Computed values

Al3Sc in Pm-3m, free-standing 1.89 nm thick (111) film, 8 atomic layers, with 3.5 F atoms/nm² adsorbed in an ordered layer on the top face by PBEsol on rescaled r²SCAN geometries (remark: not checked against measurements) => adsorption energy per F atom (against ½ F2, negative if bound, without zero-point energy) -4.39 eV
moly disilicide in #139, free-standing (001) slab, 0.78 nm thick,, 6 atomic layers, Si termination top and bottom, bulk-truncated d12(Si–Mo) = 1.29 Å, ordered F adatoms (9.7 nm⁻²) on the top face only by PBEsol on rescaled r²SCAN geometries (remark: not checked against measurements) => adsorption energy per F atom (against ½ F2, negative if bound, without zero-point energy) -4.33 eV
metallic rhodium in #225, free-standing (100) slab, 1.14 nm thick,, slab of 6 atomic layers, ordered F adlayer (6.9 atoms/nm²) on the top surface by RPBE on rescaled r²SCAN geometries (remark: not checked against measurements) => adsorption energy per F atom (against ½ F2, negative if bound, without zero-point energy) -2.53 eV
nickel monoaluminide in #221, free-standing (110) slab, 1.21 nm thick,, slab of 6 atomic layers, ordered F adlayer (8.6 atoms/nm²) on the top surface by PBEsol on rescaled r²SCAN geometries (remark: not checked against measurements) => adsorption energy per F atom (against ½ F2, negative if bound, without zero-point energy) -3.68 eV
molybdenum in #229, free-standing (110) slab, 1.12 nm thick,, slab of 5 atomic layers, ordered F adlayer (7.1 atoms/nm²) on the top surface by DFT (r2SCAN) (remark: not checked against measurements) => adsorption energy per F atom (against ½ F2, negative if bound, without zero-point energy) -4.30 eV
Cu in Fm-3m, free-standing 1.86 nm thick (111) film, 9 atomic layers, with 9 F atoms/nm² adsorbed in an ordered layer on the top face by DFT (r2SCAN) (remark: not checked against measurements) => adsorption energy per F atom (against ½ F2, negative if bound, without zero-point energy) -2.95 eV